InP:Te (F-43m, N_Te = 6.1×10²⁰ cm⁻³, 3.12% of P sites) (periodic dopant array, charge state q = 0, cell fixed to the undoped r2SCAN+rVV10 lattice, no SOC) was studied in LAK on r2SCAN geometries (remark: the same calculation in HSE06 missed its lab check; the sampled k-points may miss some valleys), where its absorption-edge upshift ΔE (undoped host + jellium, same electron concentration n) equals 0.883 eV, its m*e,opt of the undoped host at matched carrier density with jellium compensation equals 0.292 m_0 and its unscreened ωp of the jellium-compensated pristine host at equal electron concentration equals 1.70 eV.

The recoil ejection of F from the surface of Si(100)-(2×1) with F-saturated dimers (1 F on each dimer Si) (kick 25° from the outward normal at a random open azimuth to the F atom, which has 1 F-Si bond to the surface and is outermost, 1.18 nm² cell at 0 K) was studied in RPBE on r2SCAN geometries (remark: the same calculation in r2SCAN missed its lab check on differences between elements' cohesive energies), where its energy to remove a neutral F atom to infinity without relaxation equals 5.50 eV.

Au ad-cluster of 5 atoms on a freestanding MoS2 sheet one layer thick, lacking one in 16 of its top S atoms (minimum-energy configuration found, non-reacted with the surface) was studied in r2SCAN+rVV10 (remark: this method missed its lab check; each separated part has a vacancy of its own), where its island binding energy per atom with respect to well-separated adatoms (> 0 if bound) equals -0.45 eV, its E_detach (one atom to an isolated adatom) equals -0.07 eV and its splitting energy into 3-atom + 2-atom adsorbed clusters equals -0.04 eV.

Mg on Zn's site next to interstitial O in InGaZnO4 [P2/m] (with its cations ordered, in its lowest form at each charge) was studied in r²SCAN (remark: not checked against measurements), where its relaxation volume of the defect with charge +1, electron chemical potential at the VBM equals 10.3 Å^3 and its relaxation volume of the defect with charge +1, electron chemical potential at the CBM equals 13.5 Å^3.

Within r²SCAN, a tantalum mononitride(11-20) slab [P-6m2] (WC-type structure, 16.1 Å slab, with a stepped cut in a cell of 2.88 × 10.17 Å, on one of the slab's two faces, for the N atom 0.14 Å below the outermost atom) (remark: r2SCAN probably overstates the clean faces' magnetism) is found to have a Bader effective charge Q of -1.62 e, a nearest-neighbor N–Ta distance (smaller of 2 distinct values) of 2.069 Å and a shortest N-Ta interatomic distance, higher of 2 distinct values of 2.07 Å.

The reaction Si-O + H2S → Si-SH + H-O of one molecule with one Si-O bond in Si27C18O45H54 model of organosilicate glass (SiCOH) with a methyl-to-silicon ratio of 2:3 (for a single site chosen for its low-energy product, bond length 1.64 Å, the Si under attack bound to 3 O and 1 C and the departing O to 2 Si at 134° to that bond) was studied in transition-state theory on r2SCAN+rVV10 (remark: not checked against measurements; the glass is a bond-switching model; rough, as the saddle's unstable mode wasn't resolved; includes a lasting rearrangement of the glass; no tunnelling or back reaction), where its log10 of the rate in s⁻¹, normalized per bond, at the equilibrium gas loading for 1 bar and 400 °C equals -9.4 and its log10 of the rate in s⁻¹, normalized per bond, at the equilibrium gas loading for 1 bar and 900 °C equals -3.1.

Within B3LYP-D4/C-PCM with 12 explicit outer waters, aqueous [TiF7]³⁻ (pentagonal bipyramidal, singlet) (remark: a species often fell apart among outer waters) is found to have an average titanium–fluorine bond length of 1.961 Å, a number of solute–outer water hydrogen bonds with the solute as donor of 0.00 and a number of hydrogen bonds accepted from outer-sphere water molecules of 11.

Within r2SCAN with semicore states, an O atom (bonded to 3 In and 1 Ga at 1.85 to 2.42 Å) in amorphous 2:2:1 indium-gallium-zinc oxide (no defects, quench #8) (remark: such values missed their lab check; a learned potential made the glass; the sign means little, as η is near 1) is found to have an electric quadrupole coupling constant C_Q of the O-17 nucleus of 2.10 MHz.

Within r2SCAN-D4/SMD//B3LYP-D4, the breaking of the Si-N bond of the SiN_x model cluster Si(NH2)3-NHSiF3 by the HF/H3O⁺ pair in water (with 3 extra water molecules treated explicitly, 1 mol L⁻¹ preassembled etchant, via an associative pathway) (remark: this method missed its lab check) is found to have a Gibbs energy of the Si–F bond-forming transition state TS4 referenced to infinitely separated reactants at 25 °C of -58.6 kJ mol⁻¹, a ΔG_IM4 relative to the sum of the isolated reactants (adduct, T = 25 °C) of -164.6 kJ mol⁻¹, a free energy of TS5 (2 H transfers) relative to isolated reactants at 25 °C of -89.1 kJ mol⁻¹, a G(fifth intermediate, adduct) − G(separated reactants) at 25 °C of -96.2 kJ mol⁻¹, a ΔG(isolated reactants → TS6) at 25 °C with the Si-N bond breaking in TS6 of -90.8 kJ mol⁻¹ and a Gibbs energy ΔG of the post-reactive complex relative to the reactants at infinite separation (25 °C) of -187.9 kJ mol⁻¹.

Interstitial vanadium in zincblende Si0.5Ge0.5 [F-43m] (chemically ordered alloy, most stable configuration at every charge state) was studied in HSE (remark: the spin is unsure; not checked against measurements), where its change in defect formation energy at -1.5% volumetric strain under hydrostatic deformation, charge state 0 equals 30 meV, its change in defect formation energy at +1.5% volumetric strain under hydrostatic deformation, charge state 0 equals -28 meV and its formation enthalpy change of the defect in charge state 0 with uniaxial loading along [110] to -1% strain, preferred orientation equals 3 meV.

A surface Si atom (bonded to 3 Co and 2 Si, and to O of the adsorbate; level with the adsorbate-free surface's top heavy atom) beside reacted SOCl2 (split into OS (on Co and Si) and 2 × Cl (on Co and Si)) on (111)-oriented CoSi2 with a bare surface ending in the atomic planes Si, Co, Si (θ = 0.91 nm⁻²) was studied in RPBE ΔSCF on r2SCAN+rVV10 geometries (remark: its lab check passed, but had no case like this; other products may be lower), where its Si 2p3/2 BE (vs. EF, one-point calibration to experiment) equals 99.83 eV and its Si 2p3/2 core-level shift with respect to the substrate line equals 0.34 eV.

the gas-phase dissociative ionization e⁻ + HfCl3(SMe) → HfCl3 + SMe⁺ + 2 e⁻ was studied in B2GP-PLYP-D3(BJ)//ωB97X-D3(BJ) (remark: not checked against measurements), where its thermodynamic energy threshold E_thr at 0 K equals 13.09 eV.

Within r2SCAN with half a core hole, the O atom (of those within 4 Å) whose 1s level changes most at an O vacancy (charge +2) in amorphous 2:1:2 indium-gallium-zinc oxide (remark: such values missed their lab check; a learned potential made the glass; some sites include a lasting rearrangement of the glass) is found to have an average oxygen K-edge X-ray absorption threshold of 16 sites, taken where the cross section reaches 0.25 Mb with 1 eV broadening and calibration against the measured peak of ZnO of 531.47 eV, a min E_onset of the O K edge (16 sites, σ_abs = 0.25 Mb, broadening 1 eV, aligned to exp. ZnO peak) of 530.07 eV, a maximum O K-edge absorption onset over 16 sites (cross-section threshold 0.25 Mb, 1 eV broadening, calibrated to the measured ZnO peak) of 532.50 eV, a site-to-site variation in the oxygen K-edge onset (1σ, 16 sites) of 0.63 eV, an O K-edge NEXAFS centroid position (528 to 548 eV, broadened by 1 eV, energy axis calibrated on the experimental ZnO peak, mean of 16 absorbing sites) of 538.60 eV and an O K-edge NEXAFS centroid position over 528–548 eV, lowest among 16 sites, after broadening by 1 eV and aligning to the peak measured for ZnO of 538.17 eV.

Within ωB97M-V/SMD//B3LYP-D4 with no outer waters, aqueous [CeBr(H2O)8]²⁺ (tricapped trigonal prismatic, doublet) is found to have a Wiberg index for the cerium–bromine bond of 0.46, a lowest Ce–O(H2O) WBI of 0.28 and a maximum Ce–OH₂ Wiberg bond index of 0.31.

the dissociation of adsorbed N2H4 into adsorbed NH2NH and H on (CH3)3CN-precovered Mo(110) (1.7 (CH3)3CN per nm²) (surface cell area 1.75 nm²) was studied in rev-vdW-DF2, where its dTS(N-H), breaking bond equals 1.31 Å, its abs(ν_imag) at the TS, rigid slab equals 1216 cm^-1, its total net Bader charge of the adsorbed species in the TS geometry equals -0.32 e and its ZPE correction to the forward barrier equals -0.18 eV.

the neutral complex [VO(C6H5O2)(OH)2] in water (tetrahedral, singlet, ligand bound by 1 phenolic O, protonated at phenolic O; ligand, in any protonation state: catecholate) was studied in B3LYP-D4/C-PCM with no outer waters, where its d(O–H) of the most positively charged hydrogen equals 0.973 Å, its ZPE equals 336.2 kJ mol⁻¹ and its number of atoms directly bonded to the vanadium atom equals 4.

near-interfacial V_O in an amorphous Al2O3/In3GaZn2O8 bilayer, both layers amorphous (1.3 Å into the amorphous In3GaZn2O8 from interface 1, total charge +2, reaction: H in the O vacancy + H on a nearby anion → the vacancy + H2) was studied in HSE06 + transition-state theory with a kT/h prefactor (remark: one path at one site in one model; not checked against measurements), where its log10 kf (kf in s⁻¹, ZPE-corrected) at 125 °C equals -1.1, its log10 kf (kf in s⁻¹, ZPE-corrected) at 400 °C equals 4.9, its log10 of the backward rate constant in s⁻¹, including ZPE correction, at 125 °C equals 5.4 and its log10 of the backward rate constant in s⁻¹, including ZPE correction, at 400 °C equals 8.7.

Within PBE0-D3(BJ)//ωB97X-D3(BJ), the dipolar dissociation (DD) of an isolated AlH(NiPr2) molecule by electron impact to give AlH⁻ and isomerized NiPr2⁺ (remark: not checked against measurements) is found to have a thermodynamic energy threshold E_thr at 0 K of 7.29 eV.

Within r2SCAN+rVV10, one Rh atom on a free-standing pristine MoSe2 monolayer with the trigonal prismatic 1H structure (relaxed adsorption geometry) is found to have an electrons lost by Rh according to Bader charge analysis of 0.09 e, a Rh magnetic moment (Hirshfeld) of 0.67 Bohr magnetons, a net spin moment of 1 Bohr magnetons, a shortest Rh–Se distance d_min of 2.35 Å and a shortest Rh–Mo distance d_min of 2.79 Å.

one Na atom on suspended single-layer 1T-HfS2 with a closest-spaced pair of V_S, one per face (adsorption configuration, supercell of 46 atoms excluding the adatom) was studied in r2SCAN+rVV10, where its top filled electronic level, measured from the vacuum level on the side where the atom sits equals -4.35 eV and its absolute LUMO level on the vacuum scale, atom side equals -4.23 eV.

the acetylacetonate-loss step Al(C5H7O2)(CH3)* → Al(CH3)* + C5H7O2* on RhAl(110) (mixed Al/Rh termination) (acac: acetylacetonate) was studied in optB88-vdW//rev-vdW-DF2 (remark: this method puts whole depositions too far uphill), where its reaction energy at infinite separation of the adsorbed species equals 0.94 eV.

Within r2SCAN+rVV10, BuSH adsorbed on 4H-SiC(0001), with one OH on each top Si atom (intact molecule, surface coverage 1.02 nm^-2) (remark: an idealized termination) is found to have a surface deformation energy of 0.04 eV, an E_def(adsorbate) of 0.00 eV, an interaction energy between the deformed adsorbate and the deformed surface of -0.57 eV and a nonlocal dispersion contribution to the adsorption energy of -0.34 eV.

Within r2SCAN+rVV10, a rearranged configuration of clean monoclinic HfO2(001) after HF adsorption at 8.5 molecules/nm² (1.05 nm² surface cell) (remark: a rebuilt layer, which a real surface needn't reach) is found to have an E_VBM − E_vac for the upper half of the slab of -7.83 eV and a lowest unoccupied eigenvalue of the upper half of the slab, aligned to the vacuum level of -2.78 eV.

Tricarbonyl(2,3-dimethylbutadiene)ruthenium adsorbed on (2×2) oxygen-covered Ru(0001) surface (¼ ML in threefold hcp sites) (1.01 nm² supercell) was studied in RPBE//r2SCAN+rVV10 (remark: not checked against measurements), where its energy change on adsorption of the intact molecule (negative if bound) equals -0.27 eV.